DFT results

1. TiO2(112) [I4_1/amd]/trigonal BaSb2O6(10-12) stack, coincidence cell 2: r²SCAN+rVV10 work of separation 1.13 J/m², shortest distance across 1.92 Å, interface dipole 1.02 eV
2. TiO2-ended SrTiO3(001) (cubic perovskite type)/TiAl(101) interface: r²SCAN+rVV10 (remark: this method failed a lab check: a work of adhesion's change between two substrates) work of separation 2.05 J/m², work of adhesion (at most twice the metal's surface energy) 2.05 J/m², contact angle 90.0 degrees
3. rock-salt MgO(100)/cubic CdSe(100) stack, coincidence cell 3: r²SCAN+rVV10 work of separation 0.626 J/m², shortest distance across 2.31 Å, interface dipole -1.04 eV
4. TiN(110) (rock salt type)/Cr(110) interface: r²SCAN+rVV10 work of separation 3.69 J/m², work of adhesion (at most twice the metal's surface energy) 3.69 J/m², contact angle 79.8 degrees, spacing 1.91 Å
5. tetragonal CrO2(110)/fcc Ni(110) stack, coincidence cell 2: r²SCAN+rVV10 work of separation 2.47 J/m², shortest distance across 1.79 Å, contact potential 1.71 eV
6. cubic CaSe(100)/cubic Mg2Sn(111) stack: r²SCAN+rVV10 work of separation 0.700 J/m², shortest distance across 2.66 Å, interface dipole -0.715 eV
7. cubic KMgF3(100)/tetragonal Sr2TiO4(001) stack: r²SCAN+rVV10 work of separation 1.97 J/m², shortest distance across 1.99 Å, interface dipole 0.945 eV
8. Fm-3m YB12(110) on F-43m ZnTe(110): r²SCAN+rVV10 (remark: this method failed a lab check: work of separation) work of separation 1.14 J/m²